Calculated properties

H3O⁺-mediated Si–N bond hydrolysis in Si(CH3)2(NH2)–NHSiH3 (SiCN cluster model) in aqueous solution, 3 added explicit waters, c(etchant) = 1 mol/L, along the associative path by PBE0-D3(BJ)/SMD//B3LYP-D4 (remark: this method missed its lab check) => ΔG of the reactant complex vs. separated reactants (25 °C) -30.3 kJ mol⁻¹, relative Gibbs free energy of TS1 (Si-O bond forming and 2 H transfers, 25 °C, separated reactants set to zero) 17.4 kJ mol⁻¹, free-energy difference at 25 °C (first intermediate, an adduct, minus separated reactants) 8.4 kJ mol⁻¹, TS2 free energy referenced to the free reactants (H-transfer step, T = 25 °C) 9.3 kJ mol⁻¹, second-intermediate free energy referenced to the free reactants (adduct, 25 °C) -39.3 kJ mol⁻¹, TS3 free energy vs. free reactants (Si-N bond rupture, 25 °C) -26.8 kJ mol⁻¹
aqueous Ge–Sn oxidation reaction between H2O2 and the GeH2(OH)–SnH3 molecular cluster model of GeSn, 3 extra explicit waters, c(etchant) = 1 mol/L, oxidation in one step by ωB97M-V/C-PCM//B3LYP-D4 (remark: this method missed its lab check) => ΔG of the reactant complex vs. separated reactants (25 °C) 28.2 kJ mol⁻¹, ΔG(separated reactants → product complex) at 25 °C -341.8 kJ mol⁻¹
SiON wet-etch step in which HF cleaves the Si-O bond of the model cluster Si(NH2)(OH)2-OSiH3 in water, 3 added explicit waters, c(etchant) = 1 mol/L, along the associative path by LC-ωPBE-D3(BJ)/SMD//B3LYP-D4 (remark: this method missed its lab check) => ΔG of the reactant complex vs. separated reactants (25 °C) 3.2 kJ mol⁻¹, ΔG‡(TS1) vs. separated reactants (Si–F formation, 25 °C) 12.6 kJ mol⁻¹, free-energy difference at 25 °C (first intermediate, an adduct, minus separated reactants) -41.9 kJ mol⁻¹, free energy of the second transition state (formation of the Si–O bond) relative to the isolated reactants at 25 °C 6.7 kJ mol⁻¹, second-intermediate free energy referenced to the free reactants (adduct, 25 °C) -2.2 kJ mol⁻¹, ΔG(TS3, 3 H transfers) vs. separated reactants at 25 °C 30.2 kJ mol⁻¹
aqueous cleavage of the Si-O bond of Si(CH3)-O at a corner of the cage Si4O6, whose other corners bear H (a cluster model of a low-k organosilicate) by water, direct pathway with no adduct intermediate, in pure water, 3 extra water molecules treated explicitly by r²SCAN-D4/SMD//B3LYP-D4 (remark: this method missed its lab check) => ΔG of the reactant complex vs. separated reactants (25 °C) 24.1 kJ mol⁻¹, ΔG_TS vs. isolated reactants (Si–O formation + Si–O scission + 4 H transfers, T = 25 °C) 70.0 kJ mol⁻¹, ΔG(separated reactants → product complex) at 25 °C -55.2 kJ mol⁻¹
the aqueous oxidation of the Ge-Si bond of Ge(SiH3)(OH)2-SiH3 (a cluster model of SiGe) by H2O2, 6 further explicit waters, etchant at 1 mol/L, multistep oxidation by PBE0-D3(BJ)/SMD//B3LYP-D4 (remark: this method missed its lab check) => ΔG of the reactant complex vs. separated reactants (25 °C) 8.9 kJ mol⁻¹, relative Gibbs free energy of TS1 (Si-O bond forming and 3 H transfers, 25 °C, separated reactants set to zero) 74.1 kJ mol⁻¹, free energy ΔG of the first reaction intermediate (scissile bond intact) relative to the separate reactants at 25 °C 47.3 kJ mol⁻¹, free energy of INT2 (bond broken, no replacement group bound) with respect to the isolated reactants at 25 °C 39.9 kJ mol⁻¹, Gibbs energy of the third transition state relative to the separated reactants (Ge-O forms, O-O breaks and 2 H transfers, 25 °C) 76.7 kJ/mol, ΔG(separated reactants → product complex) at 25 °C -422.3 kJ mol⁻¹
hydrolytic Si–N scission mediated by aqueous H3PO4 in a Si(NH2)F2-NHSiH3 cluster representing silicon nitride, 3 added explicit waters, c(etchant) = 1 mol/L, along the associative path by PBE0-D3(BJ)/SMD//B3LYP-D4 (remark: this method missed its lab check) => ΔG of the reactant complex vs. separated reactants (25 °C) 22.0 kJ mol⁻¹, ΔG‡(TS1) vs. separated reactants (Si–O formation, 25 °C) 43.0 kJ mol⁻¹, free-energy difference at 25 °C (first intermediate, an adduct, minus separated reactants) -17.8 kJ mol⁻¹, free energy of the second transition state (formation of the Si–O bond) relative to the isolated reactants at 25 °C 8.3 kJ mol⁻¹, second-intermediate free energy referenced to the free reactants (adduct, 25 °C) -10.5 kJ mol⁻¹, ΔG(TS3, 2 H transfers) vs. separated reactants at 25 °C -3.2 kJ mol⁻¹
the aqueous cleavage of the Ti-N bond of Ti(NH2)3-NHTi(NH2)3 (a cluster model of a nitrogen-rich nitride of Ti) by F⁻, 3 further explicit waters, etchant at 1 mol/L, a path on which the metal first binds the new group by LC-ωPBE-D3(BJ)/SMD//B3LYP-D4 (remark: this method missed its lab check; includes the metal's uptake of water; the metal may hold too few waters; forms with a further bridge, which can be much lower, were left out) => ΔG of the reactant complex vs. separated reactants (25 °C) -289.9 kJ mol⁻¹, ΔG‡(TS1) vs. separated reactants (Ti–F formation, 25 °C) -274.8 kJ mol⁻¹, free energy at 25 °C of the intermediate with the bond unbroken and a new non-aqua ligand on the metal centre, relative to the isolated reactants -321.8 kJ mol⁻¹, ΔG(separated reactants → product complex) at 25 °C -305.6 kJ mol⁻¹
the aqueous cleavage of the Si-O bond of SiF3-OSi(OH)3 (a cluster model of SiO2) by HF2⁻ with NH4⁺, 3 further explicit waters, etchant at 1 mol/L, its parts already together, associative path by r²SCAN-D4/SMD//B3LYP-D4 (remark: this method missed its lab check) => ΔG of the reactant complex vs. separated reactants (25 °C) 0.3 kJ mol⁻¹, first transition-state free energy with respect to infinitely separated reactants (silicon–fluorine bond formation and hydrogen transfer, 25 °C) 7.6 kJ mol⁻¹, free-energy difference at 25 °C (first intermediate, an adduct, minus separated reactants) -32.9 kJ mol⁻¹, Gibbs free energy of TS2 (Si–F bond formation with H transfer) relative to the separated reactants at 25 °C -12.0 kJ mol⁻¹, second-intermediate free energy referenced to the free reactants (adduct, 25 °C) -36.9 kJ mol⁻¹, free energy of adduct intermediate IM3 with respect to the isolated reactants at 25 °C -41.9 kJ mol⁻¹
reaction of Ge(SiH3)(OH)2–SiH3 (model compound for SiGe) with HF and the H3O⁺ ion that cleaves the Ge–Si linkage in water, associative route in 1 M pre-associated etchant with 3 extra explicit solvent waters by LC-ωPBE-D3(BJ)/SMD//B3LYP-D4 (remark: this method missed its lab check) => ΔG of the reactant complex vs. separated reactants (25 °C) 8.2 kJ mol⁻¹, first transition-state free energy with respect to infinitely separated reactants (germanium–fluorine bond formation and hydrogen transfer, 25 °C) 17.0 kJ mol⁻¹, free-energy difference at 25 °C (first intermediate, an adduct, minus separated reactants) 6.1 kJ mol⁻¹, Gibbs free energy change at 25 °C from the separated reactants to the second intermediate, with the bond broken and a new group bonded to the central atom 175.1 kJ mol⁻¹, ΔG(separated reactants → product complex) at 25 °C -20.0 kJ mol⁻¹
aqueous cleavage of the Si-O bond of Si(OH)2-O in the ring Si(OH)2O(SiH2O)4 (a cluster model of SiO2) by F⁻, 3 added explicit waters, c(etchant) = 1 mol/L, along the associative path by PBE0-D3(BJ)/SMD//B3LYP-D4 (remark: this method missed its lab check) => ΔG of the reactant complex vs. separated reactants (25 °C) 6.9 kJ mol⁻¹, ΔG‡(TS1) vs. separated reactants (Si–F formation, 25 °C) 29.6 kJ mol⁻¹, free energy of the adduct intermediate relative to the isolated reactants at 25 °C 20.7 kJ mol⁻¹, G_rel(TS2) at 25 °C (Si–O bond rupture, isolated reactants = 0) 57.8 kJ mol⁻¹, ΔG(separated reactants → product complex) at 25 °C 21.8 kJ mol⁻¹
hydrolysis of the Si–O bond of SiF3-OGe(OH)3 (a cluster model of SiGe oxide) in aqueous solution, associative mechanism, in pure water, 3 extra water molecules treated explicitly by PBE0-D3(BJ)/SMD//B3LYP-D4 (remark: this method missed its lab check) => ΔG of the reactant complex vs. separated reactants (25 °C) 4.2 kJ mol⁻¹, ΔG‡(TS1) vs. separated reactants (Si–O formation, 25 °C) 21.3 kJ mol⁻¹, free-energy difference at 25 °C (first intermediate, an adduct, minus separated reactants) 7.6 kJ mol⁻¹, TS2 free energy referenced to the free reactants (H-transfer step, T = 25 °C) 14.5 kJ mol⁻¹, second-intermediate free energy referenced to the free reactants (adduct, 25 °C) 2.0 kJ mol⁻¹, TS3 free energy referenced to the free reactants (H transfer, 25 °C) 16.6 kJ mol⁻¹
oxidation of the Si-Si bond in the silicon cluster model Si(OH)3-SiH3 by H2O2 in aqueous solution, stepwise oxidative pathway, 1 M etchant, 3 added explicit waters by ωB97M-V/C-PCM//B3LYP-D4 (remark: this method missed its lab check) => ΔG of the reactant complex vs. separated reactants (25 °C) 17.0 kJ mol⁻¹, free-energy difference at 25 °C (first intermediate, an adduct, minus separated reactants) 73.9 kJ mol⁻¹, second-intermediate free energy referenced to the free reactants (adduct, 25 °C) 54.4 kJ mol⁻¹, Gibbs energy of the third transition state relative to the separated reactants (Si-O forms, Si-Si breaks, O-O breaks and 2 H transfers, 25 °C) 99.8 kJ/mol, ΔG(separated reactants → product complex) at 25 °C -541.3 kJ mol⁻¹
Si-O bond breaking by HF2⁻(aq) in a cluster model of hydrogen silsesquioxane (SiH2(OH)-OSiH3), 3 added explicit waters, c(etchant) = 1 mol/L, along the associative path by PBE0-D3(BJ)/SMD//B3LYP-D4 (remark: this method missed its lab check) => ΔG of the reactant complex vs. separated reactants (25 °C) 19.9 kJ mol⁻¹, ΔG‡(TS1) vs. separated reactants (Si–F formation, 25 °C) 45.1 kJ mol⁻¹, free energy of the adduct intermediate relative to the isolated reactants at 25 °C 28.8 kJ mol⁻¹, ΔG(separated reactants → product complex) at 25 °C 10.9 kJ mol⁻¹
the aqueous oxidation of the Si-Si bond of SiH3-SiH3 (a cluster model of silicon) by peracetic acid, 3 further explicit waters, etchant at 1 mol/L, one-step oxidation by DLPNO-CCSD(T)/CBS//B3LYP-D4 plus ωB97M-V/SMD solvation (remark: this method missed its lab check) => ΔG of the reactant complex vs. separated reactants (25 °C) 26.3 kJ mol⁻¹, Gibbs energy of the transition state relative to the separated reactants (2 Si-O bonds form, Si-Si breaks, O-O breaks and H transfer, 25 °C) 115.1 kJ/mol, ΔG(separated reactants → product complex) at 25 °C -486.6 kJ mol⁻¹
the aqueous oxidation of the Si-Sb bond of SiH2(OH)-SbH2 (a cluster model of antimony-doped silicon) by peracetic acid, 3 further explicit waters, etchant at 1 mol/L, multistep oxidation by PBE0-D3(BJ)/SMD//B3LYP-D4 (remark: this method missed its lab check) => ΔG of the reactant complex vs. separated reactants (25 °C) 15.2 kJ mol⁻¹, Gibbs energy of the first transition state relative to the separated reactants (Sb-O forms and O-O breaks, 25 °C) 70.2 kJ/mol, Gibbs energy of the first intermediate relative to the separated reactants (with the bond whole after the oxidant has split, 25 °C) -228.6 kJ/mol, Gibbs energy of the second intermediate relative to the separated reactants (with the bond whole after the oxidant has split, 25 °C) -221.7 kJ/mol, Gibbs energy of the third transition state relative to the separated reactants (Si-O forms and Si-Sb breaks, 25 °C) -168.7 kJ/mol, ΔG(separated reactants → product complex) at 25 °C -391.2 kJ mol⁻¹
the aqueous cleavage of the Ge-O bond of GeCl3-OGeH3 (a cluster model of GeO2) by OH⁻, 3 further explicit waters, etchant at 1 mol/L, associative path by LC-ωPBE-D3(BJ)/SMD//B3LYP-D4 (remark: this method missed its lab check) => ΔG of the reactant complex vs. separated reactants (25 °C) 39.7 kJ mol⁻¹, first transition-state free energy with respect to infinitely separated reactants (germanium–oxygen bond formation and hydrogen transfer, 25 °C) 49.2 kJ mol⁻¹, free-energy difference at 25 °C (first intermediate, an adduct, minus separated reactants) -53.8 kJ mol⁻¹, free energy of the second transition state (formation of the Ge–O bond) relative to the isolated reactants at 25 °C -26.9 kJ mol⁻¹, second-intermediate free energy referenced to the free reactants (adduct, 25 °C) -33.1 kJ mol⁻¹, ΔG(TS3, 2 H transfers) vs. separated reactants at 25 °C -3.7 kJ mol⁻¹
aqueous cleavage of the Si-As bond of SiH2(OH)-AsH2 (a cluster model of arsenic-doped silicon) by F⁻, 3 added explicit waters, c(etchant) = 1 mol/L, along the associative path by DLPNO-CCSD(T)/CBS//B3LYP-D4 plus ωB97M-V/SMD solvation (remark: this method missed its lab check) => ΔG of the reactant complex vs. separated reactants (25 °C) 23.8 kJ mol⁻¹, ΔG‡(TS1) vs. separated reactants (Si–F formation, 25 °C) 50.7 kJ mol⁻¹, free-energy difference at 25 °C (first intermediate, an adduct, minus separated reactants) 23.6 kJ mol⁻¹, G_rel(TS2) at 25 °C (Si–As bond rupture, isolated reactants = 0) 32.9 kJ mol⁻¹, Gibbs free energy change at 25 °C from the separated reactants to the second intermediate, with the bond broken and a new group bonded to the central atom 22.1 kJ mol⁻¹, TS3 free energy referenced to the free reactants (H transfer, 25 °C) 25.2 kJ mol⁻¹
wet chemical oxidation of the Si-Si bond in silicon (cluster model Si(OH)3-SiH3) by aqueous HO2⁻, stepwise oxidative pathway, 1 M etchant, 6 added explicit waters by ωB97M-V/C-PCM//B3LYP-D4 (remark: this method missed its lab check) => ΔG of the reactant complex vs. separated reactants (25 °C) -15.7 kJ mol⁻¹, ΔG‡(TS1) vs. separated reactants (Si–O formation, 25 °C) 13.6 kJ mol⁻¹, free energy of the adduct intermediate relative to the isolated reactants at 25 °C -2.3 kJ mol⁻¹, ΔG(TS2) vs. separated reactants (Si–O formation, Si–Si and O–O scission, H transfer, 25 °C) 26.3 kJ mol⁻¹, ΔG(separated reactants → product complex) at 25 °C -566.5 kJ mol⁻¹
the aqueous cleavage of the Ge-Si bond of GeH2(SiH3)-SiH3 (a cluster model of SiGe) by water (helped by HF), 3 further explicit waters, etchant at 1 mol/L, direct path with no adduct by PBE0-D3(BJ)/SMD//B3LYP-D4 (remark: this method missed its lab check) => ΔG of the reactant complex vs. separated reactants (25 °C) 29.1 kJ mol⁻¹, Gibbs energy of the transition state relative to the separated reactants (Si-F forms, Ge-O forms, Ge-Si breaks and H transfer, 25 °C) 185.0 kJ/mol, ΔG(separated reactants → product complex) at 25 °C 44.3 kJ mol⁻¹
aqueous cleavage of the Ga-O bond of Ga(OH)2(H2O)-OZn(OH)(H2O)2 (a cluster model of an oxide of In, Ga, Zn or Sn, such as IGZO or ITO) by acid hydrolysis with H3O⁺, 3 extra explicit H2O, [etchant] = 1 M, hydrolysis pathway by LC-ωPBE-D3(BJ)/SMD//B3LYP-D4 (remark: this method missed its lab check; includes the metal's uptake of water; the metal may hold too few waters; forms with a further bridge, which can be much lower, were left out) => ΔG of the reactant complex vs. separated reactants (25 °C) -40.9 kJ mol⁻¹, transition-state Gibbs energy with respect to the separated reactants (Ga–O scission, 25 °C) 23.5 kJ mol⁻¹, ΔG(separated reactants → product complex) at 25 °C -29.6 kJ mol⁻¹
cleavage of the Si–Cl bond by water, assisted by HF, in the SiH(SiH3)2–Cl cluster model of halogen-etched silicon in aqueous solution, 3 added explicit waters, c(etchant) = 1 mol/L, along the associative path by r²SCAN-D4/SMD//B3LYP-D4 (remark: this method missed its lab check) => ΔG of the reactant complex vs. separated reactants (25 °C) 32.7 kJ mol⁻¹, free energy of the adduct intermediate relative to the isolated reactants at 25 °C 32.3 kJ mol⁻¹, Gibbs energy change from the separated reactants to transition state 2 (Si–Cl bond scission accompanied by 3 hydrogen transfers) at 25 °C 26.5 kJ mol⁻¹, ΔG(separated reactants → product complex) at 25 °C 8.9 kJ mol⁻¹
HF2⁻-induced Si–C bond scission in SiF3–CH3 (low-k OSG cluster model) in aqueous solution, 1 further explicit water, etchant at 1 mol/L, associative path by ωB97M-V/SMD//B3LYP-D4 (remark: this method missed its lab check; with so few waters the separated reactants lie too high, so the etchant seems too reactive) => ΔG of the reactant complex vs. separated reactants (25 °C) 27.9 kJ mol⁻¹, first transition-state free energy with respect to infinitely separated reactants (silicon–fluorine bond formation and hydrogen transfer, 25 °C) 30.2 kJ mol⁻¹, free energy of the adduct intermediate relative to the isolated reactants at 25 °C 2.9 kJ mol⁻¹, Gibbs energy of the second transition state relative to the separated reactants (Si-F forms, Si-C breaks and 2 H transfers, 25 °C) 120.5 kJ/mol, ΔG(separated reactants → product complex) at 25 °C -118.3 kJ mol⁻¹
Si-C bond breaking by aqueous F⁻ etchant on SiC or SiCO (both represented by the Si(OH)F2-CH2SiH3 cluster), 3 added explicit waters, c(etchant) = 1 mol/L, along the associative path by r²SCAN-D4/SMD//B3LYP-D4 (remark: this method missed its lab check) => ΔG of the reactant complex vs. separated reactants (25 °C) 5.8 kJ mol⁻¹, ΔG‡(TS1) vs. separated reactants (Si–F formation, 25 °C) 20.0 kJ mol⁻¹, free energy of the adduct intermediate relative to the isolated reactants at 25 °C 1.3 kJ mol⁻¹, Gibbs energy of the second transition state relative to the separated reactants (Si-O forms, Si-C breaks and H transfer, 25 °C) 121.2 kJ/mol, ΔG(separated reactants → product complex) at 25 °C -92.0 kJ mol⁻¹
aqueous cleavage of the Sb-O bond of Sb(OH)2-OSb(OH)2 (a cluster model of the native oxide of a III-V compound of Sb) by H2O2 (keeping its O-O bond), 3 added explicit waters, c(etchant) = 1 mol/L, along the associative path by PBE0-D3(BJ)/SMD//B3LYP-D4 (remark: this method missed its lab check) => ΔG of the reactant complex vs. separated reactants (25 °C) 11.7 kJ mol⁻¹, relative Gibbs free energy of TS1 (Sb-O bond forming and 2 H transfers, 25 °C, separated reactants set to zero) 60.6 kJ mol⁻¹, free energy of the adduct intermediate relative to the isolated reactants at 25 °C 24.9 kJ mol⁻¹, ΔG(separated reactants → product complex) at 25 °C 21.0 kJ mol⁻¹
the aqueous cleavage of the Si-Si bond of Si(OH)F2-SiH3 (a cluster model of silicon) by HF2⁻, 3 further explicit waters, etchant at 1 mol/L, associative path by ωB97M-V/SMD//B3LYP-D4 (remark: this method missed its lab check) => ΔG of the reactant complex vs. separated reactants (25 °C) 19.8 kJ mol⁻¹, first transition-state free energy with respect to infinitely separated reactants (silicon–fluorine bond formation and hydrogen transfer, 25 °C) 23.0 kJ mol⁻¹, free-energy difference at 25 °C (first intermediate, an adduct, minus separated reactants) -1.6 kJ mol⁻¹, free energy of the second transition state (Si-F bond formation with 3 hydrogen transfers) with respect to the isolated reactants at 25 °C 34.6 kJ mol⁻¹, second-intermediate free energy referenced to the free reactants (adduct, 25 °C) -12.6 kJ mol⁻¹, Gibbs energy of the third transition state relative to the separated reactants (Si-Si breaks, 25 °C) 49.4 kJ/mol
aqueous Al–Sb oxidation reaction between H2O2 and the Al(OH)2(H2O)–SbH2 molecular cluster model of AlSb, stepwise oxidative pathway, 1 M etchant, 3 added explicit waters by r²SCAN-D4/SMD//B3LYP-D4 (remark: this method missed its lab check; includes the metal's uptake of water; the metal may hold too few waters) => ΔG of the reactant complex vs. separated reactants (25 °C) -14.8 kJ mol⁻¹, ΔG‡(TS1) vs. separated reactants (Al–O formation, 25 °C) 5.6 kJ mol⁻¹, relative Gibbs energy of intermediate 1 (bond intact, new group other than H2O on the metal center, 25 °C, separated reactants = 0) -1.0 kJ mol⁻¹, ΔG(separated reactants → TS2) at 25 °C with 3 H transfers in TS2 8.2 kJ mol⁻¹, G_rel of intermediate 2 after coordination of a new non-water ligand to the metal and before bond cleavage (25 °C, reference: separated reactants) -13.1 kJ mol⁻¹, Gibbs energy of the third transition state relative to the separated reactants (Sb-O forms, Al-Sb breaks, O-O breaks and H transfer, 25 °C) -1.8 kJ/mol
the aqueous cleavage of the Ge-O bond of GeCl2(OH)-OGeH3 (a cluster model of GeO2) by OH⁻, 3 further explicit waters, etchant at 1 mol/L, associative path by PBE0-D3(BJ)/SMD//B3LYP-D4 (remark: this method missed its lab check) => ΔG of the reactant complex vs. separated reactants (25 °C) -23.1 kJ mol⁻¹, relative Gibbs free energy of TS1 (Ge-O bond forming and 2 H transfers, 25 °C, separated reactants set to zero) 15.7 kJ mol⁻¹, free-energy difference at 25 °C (first intermediate, an adduct, minus separated reactants) -54.8 kJ mol⁻¹, free energy of the second transition state (formation of the Ge–O bond) relative to the isolated reactants at 25 °C -15.7 kJ mol⁻¹, second-intermediate free energy referenced to the free reactants (adduct, 25 °C) -21.6 kJ mol⁻¹, ΔG(TS3, 3 H transfers) vs. separated reactants at 25 °C 0.5 kJ mol⁻¹
attack of H2SO4(aq) that breaks the Si–N bond of SiF3-NHSiH3 (a cluster representing silicon nitride), associative route in 1 M pre-associated etchant with 3 extra explicit solvent waters by PBE0-D3(BJ)/SMD//B3LYP-D4 (remark: this method missed its lab check) => ΔG of the reactant complex vs. separated reactants (25 °C) 30.2 kJ mol⁻¹, ΔG‡(TS1) vs. separated reactants (Si–O formation, 25 °C) 43.8 kJ mol⁻¹, free-energy difference at 25 °C (first intermediate, an adduct, minus separated reactants) 34.1 kJ mol⁻¹, TS2 free energy referenced to the free reactants (H-transfer step, T = 25 °C) 33.3 kJ mol⁻¹, second-intermediate free energy referenced to the free reactants (adduct, 25 °C) 0.6 kJ mol⁻¹, ΔG(separated reactants → product complex) at 25 °C -29.6 kJ mol⁻¹
aqueous B–O hydrolysis (cluster: B(OH)2-OB(OH)2, model for: B2O3, reagent: H2O, assisting species: H3PO4), 3 added explicit waters, c(etchant) = 1 mol/L, along the associative path by r²SCAN-D4/SMD//B3LYP-D4 (remark: this method missed its lab check) => ΔG of the reactant complex vs. separated reactants (25 °C) 9.1 kJ mol⁻¹, ΔG‡(TS1) vs. separated reactants (B–O formation, 25 °C) 38.5 kJ mol⁻¹, free energy of the adduct intermediate relative to the isolated reactants at 25 °C 25.5 kJ mol⁻¹, Gibbs energy change from the separated reactants to transition state 2 (B–O bond scission accompanied by 2 hydrogen transfers) at 25 °C 28.2 kJ mol⁻¹, ΔG(separated reactants → product complex) at 25 °C 4.4 kJ mol⁻¹
the aqueous cleavage of the Si-N bond of Si(NH2)3-NH2 (a cluster model of silicon nitride) by HCl, 3 further explicit waters, etchant at 1 mol/L, its parts already together, direct path with no adduct by LC-ωPBE-D3(BJ)/SMD//B3LYP-D4 (remark: this method missed its lab check) => ΔG of the reactant complex vs. separated reactants (25 °C) -40.4 kJ mol⁻¹, G(TS) − G(separated reactants) at 25 °C for forming Si-Cl and breaking Si-N 12.1 kJ mol⁻¹, ΔG(separated reactants → product complex) at 25 °C -57.1 kJ mol⁻¹
aqueous cleavage of the Si-O bond of Si(OH)-O at a corner of the prism Si6O9, on the edge between its two triangles, whose other corners bear H (a cluster model of SiO2) by HF with H3O⁺, associative route in 1 M pre-associated etchant with 3 extra explicit solvent waters by LC-ωPBE-D3(BJ)/SMD//B3LYP-D4 (remark: this method missed its lab check) => ΔG of the reactant complex vs. separated reactants (25 °C) 30.3 kJ mol⁻¹, first transition-state free energy with respect to infinitely separated reactants (silicon–fluorine bond formation and hydrogen transfer, 25 °C) 64.1 kJ mol⁻¹, free energy of the adduct intermediate relative to the isolated reactants at 25 °C 52.5 kJ mol⁻¹, ΔG(TS2, Si–O cleavage + H transfer) vs. separated reactants at 25 °C 70.9 kJ mol⁻¹, ΔG(separated reactants → product complex) at 25 °C 26.1 kJ mol⁻¹
aqueous reaction of H3PO4 with NbO(OH)2-NHNbO(OH)2 (a model cluster for the oxidised surface of niobium nitride) that breaks the Nb–N bond, 3 extra explicit H2O, [etchant] = 1 M, incoming ligand coordinates to the metal first by ωB97M-V/SMD//B3LYP-D4 (remark: this method missed its lab check; includes the metal's uptake of water; the metal may hold too few waters; forms with a further bridge, which can be much lower, were left out) => ΔG of the reactant complex vs. separated reactants (25 °C) -32.8 kJ mol⁻¹, ΔG‡(TS1) vs. separated reactants (Nb–O formation, 25 °C) -19.0 kJ mol⁻¹, relative Gibbs energy of intermediate 1 (bond intact, new group other than H2O on the metal center, 25 °C, separated reactants = 0) -36.7 kJ mol⁻¹, TS2 free energy referenced to the free reactants (H-transfer step, T = 25 °C) -33.5 kJ mol⁻¹, G_rel of intermediate 2 after coordination of a new non-water ligand to the metal and before bond cleavage (25 °C, reference: separated reactants) -87.0 kJ mol⁻¹, Gibbs energy ΔG of transition state 3 (niobium–oxygen bond formation) at 25 °C with respect to the reactants at infinite separation -68.7 kJ mol⁻¹